Simulation summary

HSE gives AlCu in P4/mmm a computed band gap of 0.00 eV. Experimentally, AlCu (body-centered orthorhombic) has a band gap of 0 eV (metallic, no gap).

GW (G0W0 from r2SCAN) gives AlP in P42/mnm ([001] axis strained uniaxially by -1.5%) a computed band gap of 2.79 eV. Experiment gives unstrained AlP (F-43m) a band gap of 2.45 eV (300 K, indirect).